Calculated properties

Ga2K3Sb2 [Immm, No. 71] / r²SCAN+rVV10 / occupied Sb 5s band centre relative to EF: -9.25 eV / antimony 5p occupation number per atom: 4.0 / occupied Sb 5p band centre relative to EF: -2.23 eV